Q: What does RPBE//r2SCAN+rVV10 give for gaseous AlF(CH3)2 (remark: only r2SCAN+rVV10 has a lab check's verdict)?
A: The dimerisation energy (per dimer, negative if bound) is -1.40 eV.

Task: estimate the RPBE//r2SCAN+rVV10 result for gaseous GaI3 (remark: only r2SCAN+rVV10 has a lab check's verdict).
Answer: dimerisation energy (per dimer, negative if bound) -0.27 eV

Task: estimate the ωB97M-V//r2SCAN+rVV10 result for gaseous InF2I (remark: only r2SCAN+rVV10 has a lab check's verdict).
Answer: dimerisation energy (per dimer, negative if bound) -2.09 eV